First-principles data

Q: What does DFT (r2SCAN) give for InPtBa (space group #12)?
A: The width of hyperbolic range is 0.00 eV and the mean interband ε2 from 800 to 2500 nm is 29.

Q: What does DFT (r2SCAN) give for Y3Pt4Ga4 (space group Immm)?
A: The width of hyperbolic range is 0.00 eV and the mean interband ε2 from 800 to 2500 nm is 40.

Task: estimate the DFT (r2SCAN) result for Mg11Ba (space group #141).
Answer: width of hyperbolic range 0.00 eV and mean interband ε2 from 800 to 2500 nm 80

Q: What does DFT (r2SCAN) give for Au3Mg2Ba (space group #63)?
A: The width of hyperbolic range is 0.00 eV and the mean interband ε2 from 800 to 2500 nm is 42.

Task: estimate the DFT (r2SCAN) result for Au2Sr3 (space group #127).
Answer: width of hyperbolic range 0.00 eV and mean interband ε2 from 800 to 2500 nm 37

Task: estimate the DFT (r2SCAN) result for Zn3PtIrRhY3 (space group #174).
Answer: width of hyperbolic range 0.00 eV and mean interband ε2 from 800 to 2500 nm 43

Q: What does DFT (r2SCAN) give for Sn4In2NiY2 (space group #65)?
A: The width of hyperbolic range is 0.00 eV and the mean interband ε2 from 800 to 2500 nm is 36.

Task: estimate the DFT (r2SCAN) result for CuRh2Mg8 (space group #12).
Answer: width of hyperbolic range 0.00 eV and mean interband ε2 from 800 to 2500 nm 40

Task: estimate the DFT (r2SCAN) result for ZnIrNiZr (space group #119).
Answer: width of hyperbolic range 0.00 eV and mean interband ε2 from 800 to 2500 nm 29

Task: estimate the DFT (r2SCAN) result for AlZn8Cu2 (space group #12).
Answer: width of hyperbolic range 0.00 eV and mean interband ε2 from 800 to 2500 nm 55

Q: What does DFT (r2SCAN) give for Rh2CaSi2 (space group #139)?
A: The width of hyperbolic range is 0.00 eV and the mean interband ε2 from 800 to 2500 nm is 25.

Task: estimate the DFT (r2SCAN) result for Ni12Ge3Sb (space group P4/mmm).
Answer: width of hyperbolic range 0.00 eV and mean interband ε2 from 800 to 2500 nm 53

Task: estimate the DFT (r2SCAN) result for Pd3Sr (space group #166).
Answer: width of hyperbolic range 0.00 eV and mean interband ε2 from 800 to 2500 nm 34

Q: What does r2SCAN+rVV10 give for IrSrBaSi (space group #160)?
A: The width of hyperbolic range is 0.00 eV and the mean interband ε2 from 800 to 2500 nm is 22.

Task: estimate the DFT (r2SCAN) result for Rh8LaSr3 (space group #160).
Answer: width of hyperbolic range 0.00 eV and mean interband ε2 from 800 to 2500 nm 49

Task: estimate the DFT (r2SCAN) result for Sr2Ag4InAl3 (space group P-4m2).
Answer: width of hyperbolic range 0.00 eV and mean interband ε2 from 800 to 2500 nm 34

Q: What does r2SCAN+rVV10 give for PdAgTe4 (space group #10)?
A: The width of hyperbolic range is 0.00 eV and the mean interband ε2 from 800 to 2500 nm is 57.

Task: estimate the DFT (r2SCAN) result for Pt4Pd4Hf (space group #139).
Answer: width of hyperbolic range 0.00 eV and mean interband ε2 from 800 to 2500 nm 44

Q: What does DFT (r2SCAN) give for Cu4Ca2GeSi3 (space group #115)?
A: The width of hyperbolic range is 0.00 eV and the mean interband ε2 from 800 to 2500 nm is 23.

Task: estimate the r2SCAN+rVV10 result for Bi3La (space group #63).
Answer: width of hyperbolic range 0.00 eV and mean interband ε2 from 800 to 2500 nm 43

Q: What does DFT (r2SCAN) give for Mg7Ca2 (space group #166)?
A: The width of hyperbolic range is 0.00 eV and the mean interband ε2 from 800 to 2500 nm is 43.

Task: estimate the DFT (r2SCAN) result for InZn4Au5 (space group #123).
Answer: width of hyperbolic range 0.00 eV and mean interband ε2 from 800 to 2500 nm 33

Q: What does DFT (r2SCAN) give for In2NiSr2 (space group #12)?
A: The width of hyperbolic range is 0.00 eV and the mean interband ε2 from 800 to 2500 nm is 30.

Q: What does DFT (r2SCAN) give for Zn5Cu2Ir2 (space group #2)?
A: The width of hyperbolic range is 0.00 eV and the mean interband ε2 from 800 to 2500 nm is 33.

Q: What does DFT (r2SCAN) give for AlCoZr4 (space group #97)?
A: The width of hyperbolic range is 0.00 eV and the mean interband ε2 from 800 to 2500 nm is 58.

Q: What does DFT (r2SCAN) give for GaCuPt2Sr (space group #119)?
A: The width of hyperbolic range is 0.00 eV and the mean interband ε2 from 800 to 2500 nm is 30.

Q: What does DFT (r2SCAN) give for Co3Ni4 (space group I4/mmm)?
A: The width of hyperbolic range is 0.00 eV and the mean interband ε2 from 800 to 2500 nm is 40.

Q: What does DFT (r2SCAN) give for RhVMg (space group #129)?
A: The width of hyperbolic range is 0.00 eV and the mean interband ε2 from 800 to 2500 nm is 50.

Q: What does DFT (r2SCAN) give for ZnPt2 (space group #10)?
A: The width of hyperbolic range is 0.00 eV and the mean interband ε2 from 800 to 2500 nm is 37.

Task: estimate the DFT (r2SCAN) result for BiIn6 (space group #148).
Answer: width of hyperbolic range 0.00 eV and mean interband ε2 from 800 to 2500 nm 62

Task: estimate the DFT (r2SCAN) result for NiTmC2 (space group #38).
Answer: width of hyperbolic range 0.76 eV and mean interband ε2 from 800 to 2500 nm 6.2

Q: What does DFT (r2SCAN) give for Ni9Ti2Ge (space group #123)?
A: The width of hyperbolic range is 0.00 eV and the mean interband ε2 from 800 to 2500 nm is 49.